Computed values

AM05 run on Ni5AuCu2In4 (space group P3m1, #156) finished: density of states within about 0.4 eV of the Fermi energy = 0.526 states/eV per atom
PBEsol run on OsRu2Pd4 (space group C2/m) finished: density of states within about 0.4 eV of the Fermi energy = 1.116 states/eV per atom, Hill shear modulus = 131.0 GPa, isotropic Young's modulus in the Voigt–Reuss–Hill (VRH) scheme = 337.6 GPa, highest Γ-point phonon frequency of the simulation cell = 241.5 cm-1, formation energy referenced to the C2/m phases of Os3Pd4 and Ru3Pd4 = -7.760 meV/atom, Poisson's ratio (Voigt–Reuss–Hill average) = 0.288
PBEsol run on LaTi2Ir2 (space group I4/mmm, #139), neutral Ti vacancy defect (Vac_Ti), 25-atom supercell finished: density of states within about 0.4 eV of the Fermi energy = 0.895 states/eV per atom
LDA run on FeNbF6 (space group Fm-3m, #225), Ta substituting for Nb (Ta_Nb), substituted fraction x = 1/4 finished: density of states within about 0.4 eV of the Fermi energy = 0.565 states/eV per atom, spin polarization near the Fermi level = -92.04 %, total spin moment ms of the cell = 12 Bohr magnetons, maximum site-projected spin moment = 3.570 Bohr magnetons
PBEsol run on BaSbAs2 (space group C2/m, #12), neutral H at an interstitial site (H_i), 32-atom supercell finished: density of states within about 0.4 eV of the Fermi energy = 0.257 states/eV per atom
r2SCAN run on LaPdCuZn (space group R3m) finished: density of states within about 0.4 eV of the Fermi energy = 0.573 states/eV per atom
r²SCAN+SOC run on CaIn2Bi (space group P4/mmm, #123), neutral In-on-Ca antisite (In_Ca), 32-atom supercell finished: density of states within about 0.4 eV of the Fermi energy = 0.439 states/eV per atom
LDA run on TeSe (space group P2_12_12_1, #19) (remark: doubtful) finished: density of states within about 0.4 eV of the Fermi energy = 0.410 states/eV per atom
HLE17 run on HfWMo2Si8 (space group Cmmm, #65), neutral Si vacancy defect (Vac_Si) (next to 1 Hf, 4 Mo and 5 Si), 24-atom supercell finished: density of states within about 0.4 eV of the Fermi energy = 0.448 states/eV per atom
r²SCAN+SOC run on Sc2Pt4AlSi3 (space group P-4m2, #115), In substituting for Si (In_Si) (8-fold site), substituted fraction x = 1/12 finished: density of states within about 0.4 eV of the Fermi energy = 0.510 states/eV per atom
r2SCAN run on Ti2Cu3Al (space group P63/mmc), neutral Al vacancy, 36-atom cell finished: density of states within about 0.4 eV of the Fermi energy = 0.667 states/eV per atom, spin polarization near the Fermi level = 14.87 %, maximum site-projected spin moment = 1.255 Bohr magnetons
PBEsol run on Nb5Sn (space group C2/m), Al substituting for Sn, 1 in 4 finished: density of states within about 0.4 eV of the Fermi energy = 0.863 states/eV per atom
HSE06 run on Ca3Cu4Si2 (space group C2/m, #12), neutral Ca vacancy defect (Vac_Ca) (13-fold site), 27-atom supercell finished: density of states within about 0.4 eV of the Fermi energy = 0.356 states/eV per atom
HLE17 run on MgMo2Si2 (space group P4/mbm), Ti substituting for Mo, 1 in 12 finished: density of states within about 0.4 eV of the Fermi energy = 0.321 states/eV per atom
PBEsol run on Fe3Ni (space group I4/mmm, #139) finished: density of states within about 0.4 eV of the Fermi energy = 1.363 states/eV per atom, spin polarization near the Fermi level = -6.24 %, maximum site-projected spin moment = 2.452 Bohr magnetons
HSE06 run on Fe6SiGe2 (space group P31m, #157) finished: density of states within about 0.4 eV of the Fermi energy = 0.408 states/eV per atom, spin polarization near the Fermi level = -37.53 %, maximum site-projected spin moment = 2.953 Bohr magnetons
r2SCAN run on Ti2Al2Hf2C5 (space group R-3m), B substituting for C (5-fold site), 1 in 15 finished: density of states within about 0.4 eV of the Fermi energy = 0.180 states/eV per atom
HISS run on Ru3Cu8 (space group C2/m, #12) finished: density of states within about 0.4 eV of the Fermi energy = 0.436 states/eV per atom
r2SCAN run on BaLa4FeCu4O13 (space group P4/m, #83), neutral O vacancy defect (Vac_O) (next to 2 Fe), 46-atom supercell finished: density of states within about 0.4 eV of the Fermi energy = 0.178 states/eV per atom, spin polarization near the Fermi level = -22.00 %, maximum site-projected spin moment = 3.442 Bohr magnetons
LDA run on ScBiRu2O6 (space group R3, #146), neutral Ru vacancy defect (Vac_Ru) (site 1 of 2), 30-atom supercell (remark: doubtful: the average over energy may be far from the value at the Fermi level itself, and can even change the other way) finished: density of states within about 0.4 eV of the Fermi energy = 0.658 states/eV per atom
LDA run on TiV2Sn (space group P4_2/mmc, #131), Nb substituting for Ti (Nb_Ti), 25% Nb doping (remark: doubtful: the cells may differ in a second way, such as a distortion that only some of them made, so their differences needn't come from the stated change) finished: density of states within about 0.4 eV of the Fermi energy = 1.393 states/eV per atom
HSEsol run on Sr5Bi3 (space group P6_3/mcm, #193), Ba substituting for Sr (Ba_Sr) (3-fold site), substituted fraction x = 1/20 finished: density of states within about 0.4 eV of the Fermi energy = 0.239 states/eV per atom
r²SCAN-L run on RuCoPbO6 (space group P312, #149) finished: density of states within about 0.4 eV of the Fermi energy = 0.466 states/eV per atom, spin polarization near the Fermi level = 37.46 %, maximum site-projected spin moment = 0.927 Bohr magnetons
HSE06 run on Ta7GeCo4 (space group Cm, #8), intermediate pair (remark: doubtful: the average over energy may be far from the value at the Fermi level itself, and can even change the other way) finished: density of states within about 0.4 eV of the Fermi energy = 0.620 states/eV per atom